formula  space group  system  functional  calculated energy band gap [eV]  measured
Sc3GeTe2  C2/c  -  HSE06  0.00  -
Pd2ZrO6  P-31m  -  HISS  3.73  -
hematite (Fe2O3)  -  -  r²SCAN  0.34  band gap = 2.2 eV (hematite)
ScTa4Fe5  P4/mmm  (110) surface, 4.3 Å film  HISS  0.00  -
TaHfSi  -  (001)-oriented film, ~7 Å thick, indexed on the ordered crystal's axes, outermost Hf replaced by Nb  HSE06  0.00  -
CuNiIrBa  R3m  -  HSE06  0.00  -
CrIr3  Pm-3m  (311) surface, 6.8 Å film  r2SCAN+rVV10  0.00  -
Hf2Zr4S3  P-1  -  HSE06  0.00  -
Ni4Co  I4/m  (001) face, t_film = 3.5 Å  BLYP  0.00  -
HfSn2S6  C2/m  -  r2SCAN0  2.47  -
InAlAsSb  P3m1  (11-20) surface, 4.3 Å film  HISS+SOC  2.32  -
BiSrSe2F  P4/nmm  -  HISS  1.13  -
Y3C  -  (11-20)-oriented film, thickness of about 7 Å, with substitution of the outermost Y by Sc  HSE06  0.00  -
ordered In0.25Al0.25Ga0.5P0.5Sb0.5  P1  -  HSE06  1.66  -
LaRb2CsF6  C2/m  -  r²SCAN  6.38  -
Ti4W  P21/m  (001) surface, 6.9 Å film  r2SCAN+SOC  0.00  -